Computed values

Q: What does r2SCAN+rVV10 give for Ni_Cu (4-fold site) in SrCu7O12 in Im-3 (1 of 14 replaced) (remark: doubtful: it includes the strain energy of another functional's geometry)?
A: The energy of substitution is -0.73 eV.

Task: estimate the rMS-RPBEl result for Pt_Ag in Au5Ag in P-6m2 (1 of 4 replaced) (remark: doubtful: it includes the strain energy of another functional's geometry).
Answer: energy of substitution 0.24 eV

Q: What does SevenNet-0 (machine-learned potential) give for Pb_In (next to 3 Pd, 2 Pt and 6 Ti) in Ti2PtPdIn2 in P-6m2 (1 of 12 replaced)?
A: The energy of substitution is 0.83 eV.

Task: estimate the HSE result for Se_P (next to 4 In) in In2AlN2P in Pm (1 of 4 replaced).
Answer: energy of substitution 0.08 eV

Q: What does r²SCAN give for Cl substituting for S (site 6 of 7) in GeSb4S7 in P21/m (1 in 28) (remark: doubtful: it includes the strain energy of another functional's geometry)?
A: The energy of substitution is 0.13 eV.

Task: estimate the N12 result for Fe substituting for Ir in Zr3IrRhAuZn3 in P3 (1 in 6) (remark: doubtful: it includes the strain energy of another functional's geometry).
Answer: energy of substitution 1.39 eV

Task: estimate the HSE result for Pd_Rh (site 1 of 3) in Sc2Ir3Rh3B4 in P2/m (1 of 6 replaced).
Answer: energy of substitution 1.02 eV

Q: What does r²SCAN give for Sn_Mo in Mo2GaC MAX phase in P63/mmc (1 of 16 replaced)?
A: The energy of substitution is 3.44 eV.